First-principles data

* rhombohedral Sc4ZnGa3 [R-3m]: DFT-r2SCAN electric field gradient Vzz at Zn 0.05 ×10²¹ V/m², Zn-site field-gradient asymmetry parameter 0.00, size of the Zn NMR quadrupolar coupling CQ 0.146 MHz, max. NQR freq. (Zn) 0.044 MHz
* rhombohedral Rb3USb3Se8 [R-3m]: DFT-HSE06 theoretical minimum direct band gap 1.61 eV
* half-Heusler ZrNiGe [F-43m]: DFT-r2SCAN CBM effective mass 0.69 m₀
* orthorhombic YPd [Cmcm]: DFT-r2SCAN ħω_p 4.76 eV, √⟨v_F²⟩ 5.49 ×10⁵ m/s, ρ0λ product 12.4 ×10⁻¹⁶ Ω m², minimum plasma energy ħω_p 3.63 eV, maximum Drude plasma frequency 5.78 eV, resistivity scaling figure of merit ρλ for the best axis 8.72 ×10⁻¹⁶ Ω m²